First-principles data

gas-phase formation of Si(OH)4 and CH3OH from Si(OCH3)(OH)3 and H2O by protonolysis; PW6B95-D3(BJ)//ωB97X-D3(BJ) (remark: the same calculation in ωB97M-V missed its lab check on activation energies); enthalpy of activation at 298 K (singlet pathway, from separated reactants): 73.1 kJ/mol
gas-phase abstraction reaction of Nb(CH3)3Cl2 with OH to give Nb(CH2)(CH3)2Cl2 and H2O; PBE0-D3(BJ)//ωB97X-D3(BJ) (remark: the same calculation in ωB97M-V missed its lab check on activation energies); ΔH‡(298 K) relative to separated reactants on the doublet surface: -18.5 kJ/mol
gas-phase ligand-exchange reaction WH(O)F3 + SiH4 → WH2(O)F2 + SiH3F; CCSD(T)//ωB97X-D3(BJ) (ωB97X-V for some structures) (remark: not checked against measurements; part of the path wasn't followed, so the barrier may be higher; its basis overbinds saddles with such heavy atoms, so the barrier is probably too low); enthalpy of activation at 298 K (singlet pathway, from separated reactants): 65.8 kJ/mol
gas-phase protolysis Hf(N(CH3)2)3Cp + CH3OH → Hf(N(CH3)2)3(CH3O) + CpH; PBE0-D3(BJ)//ωB97X-D3(BJ) (remark: the same calculation in ωB97M-V missed its lab check on activation energies; part of the path wasn't followed, so the barrier may be higher); enthalpy of activation at 298 K (singlet pathway, from separated reactants): 43.0 kJ/mol
gas-phase protolysis Ru(acac)2(CO)2 + HCl → Ru(acac)Cl(CO)2 + Hacac, Hacac: acetylacetone (enol), acac: acetylacetonate; ωB97M-V//ωB97X-D3(BJ) (ωB97X-V for some structures) (remark: this method missed its lab check on activation energies; the saddle lies below the separated products); enthalpy of activation at 298 K (singlet pathway, from separated reactants): 67.2 kJ/mol
the gas-phase ligand exchange GeH4 + Al(C2H5)3 → GeH3CH2CH3 + AlH(C2H5)2; PBE0-D3(BJ)//ωB97X-D3(BJ) (remark: not checked against measurements); enthalpy of activation at 298 K (singlet pathway, from separated reactants): 89.4 kJ/mol
gas-phase abstraction Ir(EtCp)(CO)2 + O → Ir(cyclo[C(CH2CH2)CHCHCHCH])(CO)2 + OH; ωB97M-V//ωB97X-D3(BJ) (remark: this method missed its lab check on activation energies; the saddle lies below the separated products); activation enthalpy ΔH‡ at 298 K for the triplet pathway from isolated reactants: -18.0 kJ/mol
vapor-phase conversion of SnCl4 to Sn(CH3CH(CH3)O)Cl3 by protonolysis with CH3CH(CH3)OH (byproduct HCl); r2SCAN-D4//ωB97X-D3(BJ) (remark: the same calculation in ωB97M-V missed its lab check on activation energies; the saddle lies below the separated products); enthalpy of activation at 298 K (singlet pathway, from separated reactants): 24.1 kJ/mol
gas-phase reaction Rh(C5H4CH3)(C6H8) + PH3 → Rh(PH2)(C6H8) + C5H5CH3, MeCpH: 1-methylcyclopentadiene, chd: 1,3-cyclohexadiene; PBE0-D3(BJ)//ωB97X-D3(BJ) (remark: the same calculation in ωB97M-V missed its lab check on activation energies; the saddle lies below the separated products); enthalpy of activation at 298 K (singlet pathway, from separated reactants): 96.6 kJ/mol
the gas-phase abstraction Rh(EtCp)(chd) + F → Rh(cyclo[C(CHCH3)CHCHCHCH])(chd) + HF, chd: 1,3-cyclohexadiene; r2SCAN-D4//ωB97X-D3(BJ) (remark: the same calculation in ωB97M-V missed its lab check on activation energies); ΔH‡(298 K) relative to separated reactants on the doublet surface: -195.3 kJ/mol
gas-phase formation of SiHClF2 and HCl from SiHCl2F and HF by protonolysis; PBE0-D3(BJ)//ωB97X-D3(BJ) (remark: the same calculation in ωB97M-V missed its lab check on activation energies); enthalpy of activation at 298 K (singlet pathway, from separated reactants): 95.0 kJ/mol
gas-phase protolysis Cu(iPr-amd) + (CH3)3CNH2 → Cu((CH3)3CNH) + HiPr-amd, HiPr-amd: N,N'-diisopropylacetamidine, iPr-amd: N,N'-diisopropylacetamidinate; ωB97M-V//ωB97X-D3(BJ) (remark: this method missed its lab check on activation energies; the saddle lies below the separated products); enthalpy of activation at 298 K (singlet pathway, from separated reactants): -82.0 kJ/mol
the gas-phase protolysis BCl(NH2)2 + NH3 → B(NH2)3 + HCl; PW6B95-D3(BJ)//ωB97X-D3(BJ) (remark: the same calculation in ωB97M-V missed its lab check on activation energies); enthalpy of activation at 298 K (singlet pathway, from separated reactants): 44.5 kJ/mol
the gas-phase abstraction Zn(C2H5)2 + O → Zn(CH3CH)(C2H5) + OH; PBE0-D3(BJ)//ωB97X-D3(BJ) (remark: the same calculation in ωB97M-V missed its lab check on activation energies; the saddle lies below the separated products); activation enthalpy ΔH‡ at 298 K for the triplet pathway from isolated reactants: -109.5 kJ/mol
gas-phase reaction MoCp2 + Si(OH)2(OSiH3)2 → MoH(OSi(OH)(OSiH3)2)Cp2, second reactant: a molecular model of a geminal silanol; surface modeled: silica; ωB97M-V//ωB97X-D3(BJ) (remark: not checked against measurements); activation enthalpy ΔH‡ at 298 K for the triplet pathway from isolated reactants: 75.5 kJ/mol
the gas-phase ligand exchange WCl5 + GeH4 → WHCl4 + GeH3Cl; PBE0-D3(BJ)//ωB97X-D3(BJ) (remark: not checked against measurements; strong spin-orbit coupling is left out); ΔH‡(298 K) relative to separated reactants on the doublet surface: 64.0 kJ/mol
gas-phase abstraction Pt(CH3)2(cod) + NH2 → Pt(cyclo[CH2CH2CHCHCH2CHCHCH])(CH3)2 + NH3, cod: 1,5-cyclooctadiene; PBE0-D3(BJ)//ωB97X-D3(BJ) (remark: the same calculation in ωB97M-V missed its lab check on activation energies); ΔH‡(298 K) relative to separated reactants on the doublet surface: -0.2 kJ/mol
the gas-phase oxidative addition IrCl(CO)2 + CH3OH → IrH(CH3O)Cl(CO)2; ωB97M-V//ωB97X-D3(BJ) (remark: this method missed its lab check on activation energies); enthalpy of activation at 298 K (singlet pathway, from separated reactants): 34.3 kJ/mol
gas-phase oxidative insertion of Rh(Me-amd)(CO)2 into CH3OH to form RhH(Me-amd)(CH3O)(CO)2, Me-amd: N,N'-dimethylacetamidinate; ωB97M-V//ωB97X-D3(BJ) (remark: this method missed its lab check on activation energies); enthalpy of activation at 298 K (singlet pathway, from separated reactants): 174.6 kJ/mol
the gas-phase insertion TiBr4 + GeH2 → Ti(GeH2Br)Br3; PBE0-D3(BJ)//ωB97X-D3(BJ) (remark: the same calculation in ωB97M-V missed its lab check on activation energies); enthalpy of activation at 298 K (singlet pathway, from separated reactants): -34.4 kJ/mol
the gas-phase oxidative addition Ru(CO)3 + HF → RuHF(CO)3; ωB97M-V//ωB97X-D3(BJ) (remark: this method missed its lab check on activation energies); enthalpy of activation at 298 K (singlet pathway, from separated reactants): -17.0 kJ/mol
the gas-phase ligand exchange Mo((CH3)3CN)2(N(CH3)2)2 + SiH2Cl2 → Mo((CH3)3CN)2(N(CH3)2)Cl + SiH2ClN(CH3)2; PW6B95-D3(BJ)//ωB97X-D3(BJ) (remark: not checked against measurements); enthalpy of activation at 298 K (singlet pathway, from separated reactants): -14.3 kJ/mol
the gas-phase ligand exchange BHBr2 + SiH4 → BH2Br + SiH3Br; CCSD(T)//ωB97X-D3(BJ) (remark: not checked against measurements; its basis overbinds saddles with such heavy atoms, so the barrier is probably too low); enthalpy of activation at 298 K (singlet pathway, from separated reactants): 75.7 kJ/mol
gas-phase abstraction Ni(EtCp)2 + F → Ni(cyclo[C(CHCH3)CHCHCHCH])(EtCp) + HF; r2SCAN-D4//ωB97X-D3(BJ) (remark: the same calculation in ωB97M-V missed its lab check on activation energies); ΔH‡(298 K) relative to separated reactants on the doublet surface: -234.8 kJ/mol